DFT results

* CoNiSi4 [C2/m, No. 12]: DFT-LDA D(E) averaged from about 0.4 eV below to about 0.4 eV above E_F 0.179 states/eV per atom
* CoNi2Pd [Cmmm, No. 65], fixed CoNi2Cu cell: DFT (PBE) magnetic moment 0.83 Bohr magnetons per atom
* Mn3NCl3 [Pm-3m]: PET-OMat-S (machine-learned potential) wavenumber of the lowest-lying optical phonon at the Brillouin zone centre (negative if imaginary) -196.6 cm-1
* anatase (titania), -2% [001] uniaxial strain: GW (G0W0@PBE) calculated band-gap energy 3.53 eV [measured: unstrained TiO2 (anatase, I41/amd): band gap = 3.2 eV (bulk)]